First-principles data

RuCoLaBaO<sub>6</sub> (I-4, #82)
functional: r²SCAN
formation enthalpy: -2.33 eV/atom

TaAs<sub>2</sub> (C2/m, #12), +1.5% uniaxial deformation along [010]
functional: PET-OMAD-S (machine-learned potential)
mean atomic volume: 17.8 Å^3/atom

NbCoCu4 (F-43m)
functional: PBEsol+SOC
N(E) within ~0.2 eV of E<sub>F</sub>: 0.405 states/eV per atom

AlGa<sub>2</sub>In<sub>4</sub>As<sub>7</sub> (C2, #5), +0.8% isotropic strain within the (001) plane
functional: HSE06
calculated electronic band gap: 0.81 eV